First-principles data

SnAg2 (space group Cmcm, No. 63) by PET-OMAD-S (machine-learned potential) (remark: doubtful: it relaxed to a cell whose proportions differ from the given one's by over 8%) -> volume per atom 19.0 Å^3/atom
full-Heusler SnPd2Sc by r²SCAN -> density of states within about 0.2 eV of the Fermi energy 0.442 states/eV per atom, mean Fermi velocity ⟨vF⟩ 5.366 10⁵ m/s, Drude plasma energy ħω_p averaged over directions 4.516 eV, bulk resistivity × MFP, directional mean 14.09 10⁻¹⁶ Ω m²
AlB4N4P (space group R3m, No. 160), applied [11-20]–[1-100] shear of +3.6% by GGA-PBEsol -> lowest optical-branch frequency at the BZ center (negative for an imaginary mode) 155.3 1/cm
NiIr2 (space group P-3m1, No. 164), ε_[11-20] = -2%, uniaxial by HSE -> density of states within about 0.2 eV of the Fermi energy 0.504 states/eV per atom, spin polarization near the Fermi level 7.88 %, highest spin moment of any atom 1.257 Bohr magnetons, strain energy 8.951 meV/atom, uniaxial stress (tension positive) -11.21 GPa
NiCo2Ta (space group P4/mmm, No. 123), constrained to the TaRh2Ni lattice by LDA (VWN) -> net spin moment 0.20 μB per atom
InMn2Ge (space group I4mm, No. 107) by GGA-PBEsol (remark: without LO-TO splitting) -> highest optical phonon frequency at Γ 365 1/cm
V2BC (space group Amm2, No. 38), constrained to the Ti2BC lattice by PET-MAD-S 1.6 (machine-learned potential) -> lowest optical-branch frequency at the BZ center (negative for an imaginary mode) 189.5 1/cm
Tl2Fr2I3Br (space group Pm, No. 6), ε_[001] = -2%, uniaxial by LC-ωPBE -> computed min. direct gap 8.309 eV